A substitutional C impurity at the Al site in 2H-aluminum nitride (total magnetic moment 1 μB for q = 0 and 0 μB for q = -1) was studied in HSE06 hybrid DFT, where its (0/-1) acceptor level above the valence band equals 4.02 eV and its (0/-1) acceptor level below the conduction band equals 1.57 eV.
The reaction Si(Me2amd)* + H(Me2amd)(g) → Si(Me2amd)2* + H* (on O) (Me2amd = N,N'-dimethylacetamidinate) at a top Si atom (originally bonded to 4 O) on amorphous SiO$_2$ containing 1.4 free OH per nm² (1.45 nm^2 surface supercell) was studied in HSE06-D3(BJ)//r2SCAN+rVV10 (remark: not checked against measurements; a state may be metastable; another Si also takes a fifth neighbour, which the equation doesn't show; one patch of a glass that a learned potential made; the site is in a strained three-membered ring; the surface is metastable, as it has a lower form), where its ΔE$_{rxn}$ for the ligand-uptake step equals -0.10 eV.
An O atom (neighbours Ga at 1.86 Å (which has 5 O), Ga at 1.92 Å (6 O), Ga at 1.95 Å (5 O)) in amorphous Ga2O3 (defect-free, quenched sample 7) was studied in LAK ΔSCF on r2SCAN geometries (remark: not checked against measurements; a learned potential made the glass), where its ΔE$_B$(O 1s) with respect to the pristine-film O average equals -1.02 eV.
A defect pair of a substitutional P impurity at the N site and a substitutional F impurity at the N site in wurtzite gallium nitride (P6$_3$mc, hexagonal) (charge +1, spin 1/2, about C1 symmetry, nucleus: N with 4 Ga at 1.92 to 1.96 Å, 3.43 Å from the atom with the most spin, mean of 2 alike) was studied in HSE06 hybrid DFT (remark: this charge is never the stable one), where its smallest-magnitude principal value of the ¹⁴N hyperfine tensor equals 16.2 MHz, its principal component of A(¹⁴N) with the second-largest magnitude equals 16.3 MHz, its largest-magnitude principal component of the nitrogen-14 hyperfine interaction equals 24.7 MHz and its part of the ¹⁴N hyperfine constant a$_{iso}$ due to core-electron spin polarization equals -2.51 MHz.
An ordered monolayer of the carboxylic acid C12H24O3 (R-COOH → RCOO* + ½ H2, R = 11-hydroxyundecyl) on clean Rh(111) single-crystal surface was studied in optB88-vdW on rev-vdW-DF2 geometries (remark: not checked against measurements; a small difference, which magnifies errors), where its reaction energy ΔE$_r$ per molecule inserted into the monolayer (from 4.02 to 4.60 molecules/nm², negative if downhill) equals -2.1 eV and its reaction energy ΔE$_r$ per molecule inserted into the monolayer (from 4.60 to 5.36 molecules/nm², negative if downhill) equals -1.9 eV.
Within HSE06 on r2SCAN geometries, an extra Sr atom in amorphous HfO2 (charge +2, Fermi level at mid-gap, mean over cells' lowest sites) (remark: not checked against measurements; a learned potential made the glass; the glass settled further in some cells) is found to have a solution energy relative to a free Sr atom of -5.10 eV.
A defect pair of the O self-interstitial and a substitutional Si impurity at the La site in hexagonal lanthanum oxide (charge +2, spin 1/2, about Cs symmetry, nucleus: La with 7 O at 2.34 to 2.77 Å, 4.77 Å from the atom with the most spin) was studied in r2SCAN on HSE06 geometries (remark: the isotropic part lacks core polarization), where its A$_{iso}$(¹³⁹La) equals 6.10 MHz and its anisotropic ¹³⁹La hyperfine coupling constant b (A∥ = a + 2b) equals 1.23 MHz.
A defect pair of a vacant In site and a substitutional O impurity at the P site in zinc-blende indium phosphide (F-43m, cubic) (charge -2, C3v symmetry, local vibrational mode: the highest of 2, 2-fold degenerate) was studied in r2SCAN meta-GGA (remark: the cell may be too small), where its harmonic ¹⁶O → ¹⁸O isotope shift for the defect O atom equals -21.6 1/cm.
Within HSE06 hybrid DFT, a defect pair of a substitutional P impurity at the C site and a substitutional Mg impurity at the Si site in 4H-silicon carbide (lowest-energy configuration for each charge state) (remark: not checked against measurements) is found to have a relaxation volume for q = -1, E$_F$ at the VBM of 18.0 Å³, a V$_{rel}$ (q = -1, E$_F$ = CBM) of 17.6 Å³, a change in formation energy per unit tensile biaxial strain in the (001) plane for charge state -1 with the Fermi level at the valence band maximum of -522 meV/% and a formation energy change per unit tensile strain under [100] uniaxial stress, q = -1, E$_F$ at the valence band maximum of -206 meV/%.
A substitutional Mg impurity at the Al site in gallium aluminum phosphide (Ga$_3$AlP$_4$) (P-43m, cubic) (atomically ordered alloy) was studied in HSE06 hybrid DFT (remark: not checked against measurements), where its highest stable defect charge state equals 0.00 e and its lowest stable net charge equals -1 e.
A substitutional Cr impurity at the Ti site in titanium aluminum carbide (Ti$_2$AlC) (P6$_3$/mmc, hexagonal) was studied in optB86b-vdW on r2SCAN geometries (remark: not checked against measurements), where its solution energy of Cr relative to bulk Cr and bulk Ti equals 1.22 eV.
Within harmonic transition-state theory on RPBE//rev-vdW-DF2, the elementary step CH$_3$CH$_2$I* → CH$_2$CH$_2$I* + H* on PF$_3$-covered Ru(0001) with 2.9 preadsorbed PF$_3$ per nm² (cell cross-section 1.02 nm^2) is found to have a log10(k$_1$/s⁻¹), forward step, T = 200 °C of -0.4, a log10(k$_1$/s⁻¹), forward step, T = 300 °C of 1.8 and a log10(k$_1$/s⁻¹), forward step, T = 400 °C of 3.3.
thermal atomic layer deposition of W on W(110) from WCl$_6$ and SiH$_4$, with WCl$_6$ dosed first (doses: 10 Pa for 2 s then 100 Pa for 10 s, with 5 s purges) was studied in a mean-field microkinetic model on rev-vdW-DF2 (worse than guessing on published processes) (remark: this model missed its lab check; some by-products' volatility is assumed; rests on which adsorbates are assumed to crowd each other; the precursor may go on decomposing, so the real window may end far lower; the film may be impure; by-products leave only because the model's crowding weakens their binding), where its minimum temperature of the ALD window, scanned from 50 to 400 °C equals 300 °C and its maximum deposition temperature within the ALD window, scanned from 50 to 400 °C equals 400 °C.
Within optB88-vdW//rev-vdW-DF2, the reaction HCl* → Cl* + H* on Al/Co-terminated CoAl(110) precovered with 7.7 Cl per nm² (0.91 nm² cell) (remark: the same calculation in rev-vdW-DF2 missed its lab check on clean surfaces' barriers; any barrier to entering the layer is left out; the saddle is mainly another motion than the bond's breaking) is found to have an E$_{TS}$ relative to the gas-phase reactant of 0.04 eV.
The reaction Si-C + H2S → Si-SH + H-C of one molecule with one Si-C bond in Si$_{32}$C$_{16}$O$_{48}$H$_{32}$ model of organosilicate glass (SiCOH) in which one bridge in four is CH$_2$ (site selected as typical, Si–C distance 1.86 Å, first shell of 2 O and 2 C for the attacked Si, 2 H and 2 Si for the leaving C, Si–C–neighbor angles 107°, 110°, 115°) was studied in r2SCAN+rVV10 (remark: barely checked against measurements; the glass is a bond-switching model; probably about 0.2 eV too low, to judge by coupled cluster on molecules), where its E(TS) − E(free molecule) − E(empty glass) equals 2.52 eV and its barrier height from the molecule's lowest-energy configuration adjacent to the bond equals 3.00 eV.
the aqueous cleavage of the Si-N bond of SiF3-NHSi(NH2)3 (a cluster model of silicon nitride) by HF (3 further explicit waters, etchant at 1 mol/L, associative path) was studied in ωB97M-V/SMD//B3LYP-D4 (remark: this method missed its lab check), where its electronic energy of the reactant complex relative to the isolated reactants equals -52.3 kJ mol⁻¹, its electronic energy ΔE of the first TS (formation of the silicon-fluorine bond) with the isolated reactants as zero equals -48.6 kJ mol⁻¹, its electronic energy ΔE of the first intermediate (an adduct) with the separated reactants as zero equals -122.7 kJ mol⁻¹, its electronic energy of the second transition state (formation of the Si–O bond) with respect to the isolated reactants equals -89.8 kJ mol⁻¹, its ΔE$_{el}$(separated reactants → adduct IM2) equals -106.0 kJ mol⁻¹ and its electronic energy change from the separate reactants to transition state 3 (2 hydrogen transfers) equals -71.7 kJ mol⁻¹.